Compound, Case, Functional, Remark, Result
a-Al2O3/a-InGaZnO4 interface with a nearby oxygen vacancy, "4.3 Å into the amorphous Al2O3 from interface 1, at a site bonded to 4 Al", HISS, one site in one model; one charge is only metastable; includes a wider rearrangement of the stack; a lower structure may be missing; the same calculation in HSE06 missed its lab check, transition level above valence band of amorphous InGaZnO4 (+2/+1) 4.68 eV; transition level above valence band of amorphous InGaZnO4 (+2/0) 4.72 eV
a-SiO2/a-InGaZnO4 interface with a nearby oxygen vacancy, 0.8 Å into the amorphous InGaZnO4 from interface 1, r2SCAN, one site in one model; one charge is only metastable; the glass itself may hold the carrier; a lower structure may be missing; the same calculation in HSE06 missed its lab check, transition level above valence band of amorphous InGaZnO4 (+2/0) 2.21 eV